First-principles data

Formula	Symmetry	Case	Theory	Result
B20 CoSi	P213	+2.4% uniaxial strain along [110]	DFT-HSE06	calculated band gap 0.00 eV
MgLa2ZrO6	R-3	using the MgLa2TiO6 cell parameters	SOGGA	lowest optical phonon at the zone centre (negative if imaginary) -73.60 cm⁻¹
NaLi2ScP2	P-3m1	-	mBEEF	formation energy -0.99 eV per atom
ordered Ba0.25Ca0.75Si2	R32	-	HISS	volume 22.3 Å³ per atom
ordered CdS0.2Te0.8	Imm2	-	N12	volume 32.4 Å³ per atom
trigonal AgC2N3	P3121	+6.75% shear strain between [0001] and [11-20]	r2SCAN+D4	mean electronic relative permittivity 3.621; long-wavelength refractive index (mean over directions) 1.903
ordered In0.5Ga0.5P0.5Sb0.25As0.25	P2	-	DFT (LDA)	formation energy -0.19 eV per atom
TiTaMg2	P4/mmm	using the TiTaIn2 cell parameters	HISS	density of states within about 0.2 eV of the Fermi level 0.500 states/eV per atom; spin polarisation near the Fermi level -7.67 %; largest spin moment on one atom 1.440 μB
NbV2In3	C2/m	-	DFT-r2SCAN	density 8.313 g/cm³; mean distance to the nearest neighbour 2.841 Å; lattice constant a 9.621 Å; lattice constant b 4.059 Å; lattice constant c 5.952 Å; β of the conventional cell 112.0 °
CdH4O2Br2	C2/m	using the MgH4O2Br2 cell parameters	DFT-r2SCAN	calculated band gap 3.92 eV
Sr2TaNbO7	Cm	ε_biax = -3% in the (001) plane	DFT-r2SCAN	longest distance from Sr to its first shell of neighbours 2.552 Å; strain normal to the (001) plane 4.206 %
BaSWO6	P3	-	HSE06+BSE	binding energy of the lowest direct exciton 1.796 eV; energy of the lowest bright exciton 3.445 eV; refractive index at 589 nm with excitons 1.988